Formula; Space group; System; Theory; Result
Pb₂CGe; P3m1; -; LDA; density of states within about 0.4 eV of the Fermi level 0.382 states/eV per atom
Ti2MoAlC2; P63mc; at 7.5 GPa; r2SCAN; density of states within about 0.4 eV of the Fermi level 0.325 states/eV per atom
ordered Ta₁.₅Nb₁.₅CS₂; P3̄m1; -; PBE; density of states within about 0.4 eV of the Fermi level 0.692 states/eV per atom
MoTe2; P21/m; -; r2SCAN+rVV10; density of states within about 0.4 eV of the Fermi level 0.312 states/eV per atom
Sn₄Ge₃Si₅; Cm; under biaxial strain of +1% in the (010) plane; LDA; "density of states within about 0.4 eV of the Fermi level 0.066 states/eV per atom; energy relative to the unstrained cell 2.030 meV/atom; mean in-plane stress, positive in tension 1.286 GPa"
In₂Al₄As₄BiP; P3m1; -; PBEsol; density of states within about 0.4 eV of the Fermi level 0.169 states/eV per atom
Si₈Ge₇C; F4̄3m; under biaxial strain of +1% in the (001) plane; GFN1-xTB (tight binding); "density of states within about 0.4 eV of the Fermi level 0.178 states/eV per atom; energy relative to the unstrained cell 1.530 meV/atom; mean in-plane stress, positive in tension 1.151 GPa"
Mo₂CrTi₃N₆; P6̄; -; r2SCAN; "density of states within about 0.4 eV of the Fermi level 0.242 states/eV per atom; spin polarisation near the Fermi level 41.27 %; largest spin moment on one atom 1.507 μB"